[r²SCAN] Ti substituting for Si at the coincidence interface of tetragonal WSi2(110) with Ti-terminated TiN(111), area per solute 0.71 nm², supercell with 4:9 surface cells, rotation angle 0.2°, in-plane strains in TiN of 1.2% and 0.4% (remark: this method missed its lab check; an idealized interface, with no sites tried inside the TiN; the conductor would break within itself first): Rice-Wang ΔW_sep per solute, solute retained on the cleaved TiN surface (< 0 embrittling) = 1.57 eV, solute effect on work of separation, ΔW_sep per unit area, solute on the TiN cleavage surface = 0.35 J/m2